First-principles data

crystal & symmetry & method & result \\
\hline
rhombohedral BaNa4As2 & R-3m, No. 166 & PET-OMAD-S+D3(BJ) (machine-learned potential) & G_Hill 20.21 GPa; E_VRH 49.65 GPa; elastic stiffness coefficient c11 67.93 GPa; elastic stiffness coefficient c12 18.19 GPa; elastic stiffness coefficient c13 15.49 GPa; elastic stiffness coefficient c33 45.50 GPa \\
monoclinic Al3In4P5Sb2 & Cm, No. 8 & PET-OMat-S (machine-learned potential) & G_Hill 30.80 GPa; E_VRH 78.36 GPa; Poisson's ratio (Voigt–Reuss–Hill average) 0.272; Vickers hardness predicted by an empirical model 4.651 GPa \\
monoclinic Pb2CN2Br2 & C2/m, No. 12 & PET-OMAD-S (machine-learned potential) & G_Hill 13.54 GPa; E_VRH 35.76 GPa; highest Γ-point phonon frequency of the simulation cell 1924 cm^-1; Poisson's ratio (Voigt–Reuss–Hill average) 0.321; longitudinal sound speed in the polycrystalline material 2.826 km/s; transverse elastic wave velocity in the polycrystal 1.452 km/s \\
rhombohedral ordered K0.5Na0.5HgBr3 & R-3, No. 148 & PBEsol & G_Hill 4.77 GPa; E_VRH 12.55 GPa; elastic stiffness coefficient c11 23.17 GPa; elastic stiffness coefficient c12 11.78 GPa; elastic stiffness coefficient c13 5.31 GPa \\